{"compound": "In-P hydrolysis step in acidic wet etching of InP (modeled by the In(OH)2(H2O)-PH2 cluster) with aqueous H3O⁺", "system": "2 additional explicit water molecules, 1 M etchant, hydrolysis", "method": "ωB97M-V/SMD//B3LYP-D4", "remark": "this method missed its lab check; includes the metal's uptake of water; the metal may hold too few waters", "ΔG(separated reactants → reactant complex) at 25 °C [kJ/mol]": -51.1, "G(TS1) − G(separated reactants), 3 H transfers, 25 °C [kJ/mol]": 40.0, "Gibbs free energy of the intermediate (bond intact, no new ligand other than water on the metal) relative to the separated reactants at 25 °C [kJ/mol]": -18.2, "G(TS2) − G(separated reactants) for the In–P bond-breaking step at 25 °C [kJ/mol]": -6.4, "free energy of the product complex with respect to the isolated reactants at 25 °C [kJ/mol]": -24.6}
{"compound": "Br2-induced Ge–Ge bond oxidation in a Ge(GeH3)(OH)2-GeH3 cluster modeling elemental Ge under aqueous conditions", "system": "microsolvated by 3 additional waters, 1 mol/L etchant, concerted oxidation", "method": "r²SCAN-D4/SMD//B3LYP-D4", "remark": "this method missed its lab check", "ΔG(separated reactants → reactant complex) at 25 °C [kJ/mol]": 24.6, "ΔG‡ (separated-reactant reference), 2 Ge-Br bonds form while Ge-Ge and Br-Br break, 25 °C [kJ/mol]": 42.5, "free energy of the product complex with respect to the isolated reactants at 25 °C [kJ/mol]": -231.6}
{"compound": "aqueous-phase Si–H bond scission in Si(OH)3-H by water (aided by H3PO4)", "system": "3 extra explicit H2O, [etchant] = 1 M, associative pathway", "method": "LC-ωPBE-D3(BJ)/SMD//B3LYP-D4", "remark": "this method missed its lab check", "ΔG(separated reactants → reactant complex) at 25 °C [kJ/mol]": 20.6, "Gibbs free energy of the intermediate (adduct) relative to the separated reactants at 25 °C [kJ/mol]": 63.9, "Gibbs free energy of TS2 (Si–H cleavage and 4 H transfers) relative to the separated reactants at 25 °C [kJ/mol]": 100.6, "free energy of the product complex with respect to the isolated reactants at 25 °C [kJ/mol]": -48.5}
{"compound": "Si-N bond breaking by H2O (H2SO4-assisted, aqueous, Si3N4 cluster model Si(OH)3-NH2)", "system": "reactants plus 3 explicit H2O, preformed etchant complex conc. 1 M, associative mechanism", "method": "PBE0-D3(BJ)/SMD//B3LYP-D4", "remark": "this method missed its lab check", "ΔG(separated reactants → reactant complex) at 25 °C [kJ/mol]": -31.4}
{"compound": "the aqueous cleavage of the Si-F bond of Si(OH)3-F by acid hydrolysis with H3O⁺", "system": "1 further explicit water, etchant at 1 mol/L, associative path", "method": "r²SCAN-D4/SMD//B3LYP-D4", "remark": "this method missed its lab check; with so few waters the separated reactants lie too high, so the etchant seems too reactive", "ΔG(separated reactants → reactant complex) at 25 °C [kJ/mol]": 25.2, "ΔG‡(TS1) vs. separated reactants (Si–O formation, 25 °C) [kJ/mol]": 64.1, "Gibbs free energy of the intermediate (adduct) relative to the separated reactants at 25 °C [kJ/mol]": 58.7, "free-energy change from the separated reactants to the second transition state (Si–F bond scission accompanied by hydrogen transfer) at 25 °C [kJ/mol]": 113.4, "free energy of the product complex with respect to the isolated reactants at 25 °C [kJ/mol]": 72.4}
{"compound": "Ga–O bond scission in Ga(OH)2(H2O)–OIn(OH)2(H2O) (cluster model of In-, Ga-, Zn- or Sn-based oxides like IGZO or ITO) by H3PO4 in water", "system": "1 M etchant, 3 more waters treated explicitly, bond from the metal to the incoming group forms first", "method": "LC-ωPBE-D3(BJ)/SMD//B3LYP-D4", "remark": "this method missed its lab check; includes the metal's uptake of water; the metal may hold too few waters; forms with a further bridge, which can be much lower, were left out", "ΔG(separated reactants → reactant complex) at 25 °C [kJ/mol]": -76.6, "activation free energy ΔG‡ from the isolated reactants to TS1 at 25 °C (H transfer with formation of the Ga-O bond) [kJ/mol]": -63.7, "Gibbs free energy of the intermediate (bond intact, new non-water ligand on the metal) relative to the separated reactants at 25 °C [kJ/mol]": -90.6, "G(TS2) − G(separated reactants) for the Ga–O bond-breaking step at 25 °C [kJ/mol]": -44.5, "free energy of the product complex with respect to the isolated reactants at 25 °C [kJ/mol]": -77.8}
{"compound": "the aqueous cleavage of the Si-N bond of Si(SiH3)3-NHSiH3 (a cluster model of silicon-rich nitride) by HF", "system": "3 further explicit waters, etchant at 1 mol/L, associative path", "method": "ωB97M-V/C-PCM//B3LYP-D4", "remark": "this method missed its lab check", "ΔG(separated reactants → reactant complex) at 25 °C [kJ/mol]": 33.9, "ΔG‡(TS1) vs. separated reactants (Si–F formation, 25 °C) [kJ/mol]": 61.5, "Gibbs free energy of the intermediate (adduct) relative to the separated reactants at 25 °C [kJ/mol]": 6.3, "free energy of the product complex with respect to the isolated reactants at 25 °C [kJ/mol]": -6.1}
{"compound": "the aqueous cleavage of the Si-N bond of Si(OH)3-NHSiH3 (a cluster model of silicon nitride) by F⁻", "system": "6 further explicit waters, etchant at 1 mol/L, associative path", "method": "LC-ωPBE-D3(BJ)/SMD//B3LYP-D4", "remark": "this method missed its lab check", "ΔG(separated reactants → reactant complex) at 25 °C [kJ/mol]": 9.6, "ΔG‡(TS1) vs. separated reactants (Si–F formation, 25 °C) [kJ/mol]": 38.7, "G_rel of the 1st intermediate (adduct, T = 25 °C, referenced to separated reactants) [kJ/mol]": 26.9, "G(TS2) − G(separated reactants) for H transfer at 25 °C [kJ/mol]": 47.9, "Gibbs free energy of the second intermediate (adduct) relative to the separated reactants at 25 °C [kJ/mol]": 44.5, "ΔG(INT3, adduct) vs. separated reactants at 25 °C [kJ/mol]": 29.5}